First-principles data

Formula	Space group	System	Method	Result
CoPt₈	I4/mmm	(110) surface, 5.8 Å thick film	GAM	average DOS within approximately ±0.2 eV of the Fermi level 1.506 states/eV per atom; spin polarization ratio near the Fermi energy -28.90 %; highest spin moment of any atom 2.250 μ_B
MgYScAl	F4̄3m	(110) surface, 10.0 Å thick film	DFT-LDA	average DOS within approximately ±0.2 eV of the Fermi level 1.015 states/eV per atom